pristine (111) facet of Pd, ordered monolayer of the phosphonic acid C4H11O3P (R-PO(OH)2 → RPO3H* + ½ H2, R = butyl), 5.09 molecules per nm², 1 per cell
functional: rev-vdW-DF2
remark: not checked against measurements; r2SCAN+rVV10's magnetism here may be an artefact
monolayer formation energy per molecule from the uncoated substrate and the vapor (negative values favorable): -1.11 eV
area-normalized reaction energy with respect to the uncoated substrate and the vapor (negative values favorable): -5.6 eV/nm²
work function of the surface without the monolayer: 5.57 eV